Computed values

GGA-PBEsol gives Ti₂CSn MAX phase (remark: doubtful: the k-mesh, or the interpolation on it, may be too coarse) a DOS near E_F (about ±0.2 eV) of 0.470 states/eV per atom. r²SCAN gives NbPBr (P6̄m2) (same cell size and shape as NbPCl) a DOS near E_F (about ±0.2 eV) of 0.398 states/eV per atom. RPBE predicts that MnZn₃ (P6₃/mmc) has a DOS near E_F (about ±0.2 eV) of 0.401 states/eV per atom, a near-E_F spin polarization of -19.18 % and a largest single-site spin moment (m_max) of 3.147 μ_B. As measured, MnZn3 (α) has an ordered moment of 2.5 μB (for Mn, neutron diffraction). r²SCAN predicts that TiNbC2 (P-6m2) has a DOS near E_F (about ±0.2 eV) of 0.561 states/eV per atom and a Fermi velocity averaged over the Fermi surface of 3.127 10⁵ m/s.